First-principles data

Compound	Space group	Theory	Net magnetic moment [μB/atom]
Co3O2F4	P21/c	r2SCAN+U	0.00
SnMoF5	C2/c	r2SCAN+U	0.00